## NaCaBe<sub>2</sub>(BO<sub>3</sub>)<sub>2</sub>F (Cc), (010) surface plane, terminated by Be<sub>2</sub>O (out of Be<sub>2</sub>B<sub>2</sub>O<sub>2</sub>), with F, O, O, B<sub>2</sub>O (out of Be<sub>2</sub>B<sub>2</sub>O<sub>2</sub>) and O beneath, from the bulk band edges
HSE06 results
electron affinity: 0.9 eV